Computed values

| Compound | Space group | Functional | Result |
|---|---|---|---|
| Ca5P3H | P63/mcm | r2SCAN shifted to the HSE06 gap | n_o(589 nm) 3.25; RI at 589 nm (along c) 3.26 |
| Ir4 Ta3 W1 | Pmmm | r2SCAN meta-GGA | imaginary dielectric function ε_2 (interband only) at 3 eV 25; imaginary dielectric function ε_2 (interband only) at 5 eV 14 |
| Sr2RhPd3In4 | P-4m2 | r2SCAN meta-GGA | Sr 4d partial density of states at the Fermi level per eV per Sr atom 0.40; Rh 4d partial density of states at the Fermi level per eV per Rh atom 0.59; Pd 4d partial density of states at the Fermi level per eV per Pd atom 0.22; In 5s partial density of states at the Fermi level per eV per In atom 0.069; In 5p partial density of states at the Fermi level per eV per In atom 0.55 |
| Al6 Ni5 Pt1 | Cmmm | r2SCAN meta-GGA | mean atoms-in-molecules (AIM) charge on Ni -1.69 e; mean atoms-in-molecules (AIM) charge on Pt -3.03 e; mean atoms-in-molecules (AIM) charge on Al 1.91 e |
| Ga3Sn5 | P4/mmm | r2SCAN meta-GGA | shortest Ga–Ga bond length 2.90 Å; Ga–Sn nearest-neighbor distance 3.12 Å; shortest Sn–Sn bond length 3.13 Å |
| Ge3 Nb5 | I4/mcm | r2SCAN meta-GGA | unscreened free-carrier plasma energy ħω_p 3.72 eV; minimum unscreened plasma energy over polarizations 3.66 eV; lowest bulk plasmon energy 20.47 eV; total solar absorptance of an opaque surface 43 %; VLT (10 nm film) 25 %; spectral width of the indefinite-permittivity range 0.00 eV |
| Al6 Ca2 Zn1 | C2/m | r2SCAN meta-GGA | V_zz at the Ca nucleus 0.59 ×10²¹ V/m²; calcium electric field gradient (EFG) asymmetry parameter 0.18; magnitude of the Ca quadrupole coupling constant 0.585 MHz; highest pure quadrupole resonance frequency of calcium 0.125 MHz; V_zz at the Zn nucleus -0.43 ×10²¹ V/m²; zinc electric field gradient (EFG) asymmetry parameter 0.50 |
| Fe3 Ni12 Rh1 | P4/mmm | r2SCAN meta-GGA | free-carrier plasma frequency 5.62 eV; v_F,rms 4.07 ×10⁵ m/s; ρλ 9.16 ×10⁻¹⁶ Ω m²; ħω_p,min 5.36 eV; highest plasma frequency ω_p in any direction 5.74 eV; ρλ along the most favorable axis 8.31 ×10⁻¹⁶ Ω m² |